{"formula": "unsupported 6-cation-layer HfO2 (001) slab cleaved from the tetragonal P42/nmc phase", "case": "hkl for a 3.6 × 3.6 × 5.2 Å cell, 1 O_ads (peroxo) per 25 Å² cell per side", "xc": "HSE06 on r2SCAN+rVV10 geometries", "remark": "not checked against measurements; it may have no barrier to the lower form; only metastable; the k-mesh can miss a band edge", "ionization energy of the surface with the higher vacuum level [eV]": 8.36, "E_vac − E_VBM at the surface with the lower E_vac [eV]": 8.25, "electron affinity (EA) at the higher-vacuum-level face [eV]": 2.66, "χ (surface with lower E_vac) [eV]": 2.55, "calculated VBM–CBM gap (counting any surface states) [eV]": 5.70}
{"formula": "unsupported 6-cation-layer (010) slab cleaved from ferroelectric o-Hf0.5Zr0.5O2 (Pca21)", "case": "polar c axis, alternating Hf and Zr planes, 2 O adsorbed as peroxide on each surface per 27 Å² cell", "xc": "one-shot HSE06 on r2SCAN+rVV10 orbitals and geometries", "remark": "this method missed its lab check; the k-mesh can miss a band edge", "E_vac − E_VBM(bulk) averaged over both surfaces [eV]": 10.16}
{"formula": "unsupported 5-cation-layer ZrO2 (110) slab cleaved from the tetragonal P42/nmc phase", "case": "Miller indices referred to a 3.6 × 3.6 × 5.2 Å cell, clean surface, symmetry-constrained", "xc": "HSE06 on r2SCAN+rVV10 geometries", "remark": "this method missed its lab check; keeps its phase only while its symmetry is held; the k-mesh can miss a band edge", "E_vac − E_VBM(bulk) averaged over both surfaces [eV]": 8.83}